Calculated properties

Calculations on CoPdNi [P3m1, #156] with EAM (force field) yield an elastic constant C44 of 49.08 GPa, a Hill-averaged Poisson ratio of 0.344, a longitudinal sound velocity vl (polycrystalline) of 4.873 km/s, a shear sound speed (polycrystalline) of 2.377 km/s and a Debye temperature derived from elastic moduli of 342.1 K. Calculations on Ge₃Si₃N₈ [P31c, #159] with PET-OMat-S (machine-learned potential) yield an elastic constant C44 of 107.5 GPa.